BEEF-vdW gives Na2LiAg3C6 [R32] a strong-absorption onset (α = 10 μm⁻¹) of 3.232 eV, a reflectivity at 589 nm of 12.21 %, a n(589 nm) of 2.074, an imaginary part of the refractive index at 589 nm of 0.000, a n(193 nm) of 1.549 and an imaginary part of the refractive index at 193 nm of 0.801. SOGGA11 gives Ba2OHI [P-1] (P-1-ordered, unlike-pair fraction 43%) (remark: doubtful: it includes the strain energy of another functional's geometry) a formation enthalpy of -1.54 eV per atom.